Calculated properties

Compound	Space group	Method	Remark	Energy of formation [eV per atom]
O₈Pb₃Ta₂	No. 166	HSE06	-	-1.98
Be3PbS3Se	P3m1	PBEsol	-	-0.72
BLaRh₂Ru	No. 123	LDA+SOC	doubtful: it includes the strain energy of another functional's geometry	-0.46
Ga₅N₃Sb₂	No. 160	rMS-RPBEl	doubtful: it includes the strain energy of another functional's geometry	-0.06
MoSnS2Se2	P-6m2	BEEF-vdW	doubtful: it relaxed to a cell whose proportions differ from the given one's by over 8%	-0.30
CNTi₂	No. 156	PBEsol	-	-1.45
La₂Ni₂Rh	No. 71	HSE06	-	-0.48
GaMgSc₂	No. 225	BLYP	-	-0.31
AsBaNi	No. 187	r²SCAN-L	-	-0.81
MgNbZn₂	No. 123	PBEsol	-	-0.05
A15 Cr₃Ir	-	SevenNet-0 (machine-learned potential)	-	-0.16
V3W5	Im-3m	r²SCAN+rVV10	-	-0.09